{"formula": "Ti4Co3Ni", "sg": "R-3m, no. 166", "xc": "DFT-r2SCAN", "reflectance dip wavelength [nm]": 570, "reflectance R(λ_dip) [%]": 44}
{"formula": "Ba2Ir4In13", "sg": "Cmc21, no. 36", "xc": "DFT-r2SCAN", "free-carrier plasma frequency [eV]": 2.62, "square root of the mean-square Fermi velocity [×10⁵ m/s]": 4.67, "product of resistivity and mean free path [×10⁻¹⁶ Ω m²]": 35.8, "minimum plasma energy ħω_p [eV]": 1.38, "maximum Drude plasma frequency [eV]": 4.03, "ρλ along the most favorable axis [×10⁻¹⁶ Ω m²]": 16.2}
{"formula": "C10H11FeN4O3S", "sg": "P-1, no. 2", "xc": "r²SCAN+rVV10", "electric field gradient (EFG) V_zz at iron nuclei [×10²¹ V/m²]": 4.50, "asymmetry parameter of the electric field gradient at Fe": 1, "electric field gradient (EFG) V_zz at sulfur nuclei [×10²¹ V/m²]": 20.1, "asymmetry parameter of the electric field gradient at S": 0.84, "magnitude of C_Q(S) [MHz]": 33.8, "highest nuclear quadrupole resonance frequency of sulfur [MHz]": 18.8}
{"formula": "Mg2Pd4Cu3", "sg": "C2/m", "xc": "DFT-r2SCAN", "volume [A^3/atom]": 14}
{"formula": "Na2CaVO(PO4)2", "sg": "Pnma, no. 62", "xc": "r²SCAN+U", "ΔH_f [eV atom⁻¹]": -2.7}
{"formula": "C14H14CdN2O5", "sg": "P-1", "xc": "DFT-HSE06", "theoretical lowest direct bandgap [eV]": 4.50, "theoretical electronic band gap E_g with SOC included [eV]": 4.48}
{"formula": "CaPb(BO3)2", "sg": "R-3, no. 148", "xc": "DFT-r2SCAN", "number of 6s electrons per lead atom in filled states": 0.9, "lead 6s band centre (filled states only, valence band top at zero) [eV]": -7.45, "number of 6p electrons per lead atom in filled states": 0.9, "lead 6p band centre (filled states only, valence band top at zero) [eV]": -4.26, "number of 2p electrons per boron atom in filled states": 1.0, "boron 2p band centre (filled states only, valence band top at zero) [eV]": -4.11}
{"formula": "C10H18O6", "sg": "P21/c, no. 14", "xc": "r²SCAN+rVV10", "hole mass 27° off the a-axis [mₑ]": 6.4, "b-axis hole mass m_h,b [mₑ]": 8.0, "hole eff. mass (8° from [10−1]) [mₑ]": 16}